Task: estimate the LAK on r2SCAN geometries result for an O atom (bonded to 1 Ga and 2 Zn at 1.83 to 2.04 Å) in amorphous InGaZnO4 of low density (4.75 g/cm³) (defect-free, quenched sample 7) (remark: such values missed their lab check; a learned potential made the glass).
Answer: quadrupole coupling C_Q of ¹⁷O 4.22 MHz